Simulation summary

LiAu₆In (P6̄m2) by r²SCAN => density of states at the Fermi level with spin-orbit coupling 0.27 per eV per atom
MoCr₂Ge (P4₂/mmc) by r²SCAN (remark: With all its spins parallel, the crystal lies 179 meV per spin above this order in r2SCAN, which is far less than in the model. So its spins don't follow the model, and none of these values can be relied on) => Weiss constant θ -2500 K
Ca2HoUO6 (R3) by r2SCAN+U => first-neighbor distance r(U–O) 2.15 Å, first-neighbor distance r(Ho–O) 2.22 Å, first-neighbor distance r(Ca–O) 2.32 Å
Dy₃CuSnSe₇ (P6₃) by r2SCAN shifted to the HSE06 gap => refractive index perpendicular to the c axis at 589 nm 3.23, n_c(589 nm) 3.15